DFT results

- hydroxylated m-ZrO2(-111) slab with 4.5 bridge-bonded OH per nm² of surface, surface Zr atom (bonded to 6 O, and to N of the adsorbate; 1.5 Å below the adsorbate-free surface's top heavy atom) beside the adsorbed product of the step O-Zr(C5H5)(NMe2)2* + H2O → O-Zr(C5H5)(NMe2)(OH)* + HNMe2 (earlier: ZrCp(NMe2)3 binds at O-H and loses NMe2 as HNMe2), surface concentration Γ = 0.75 nm⁻²: r2SCAN ΔSCF on r2SCAN+rVV10 geometries (remark: its lab check passed, but had no case like this; its calibration, in a metal, may not carry over; the product may have lower forms; less sure for a transition metal in a compound) core-level Zr 3d5/2 binding energy (from the vacuum level of the adsorbate-free surface, calibrated to one measured line) 186.05 eV